LDA gives a sheet of α-MgCl2 (N = 4 layers) a valence band maximum below the vacuum level of 8.22 eV. revPBE+D3(BJ) gives the (110) facet of diamond (C) (H-passivated thin film, t = 20.1 Å) a valence band maximum below the vacuum level of 2.86 eV.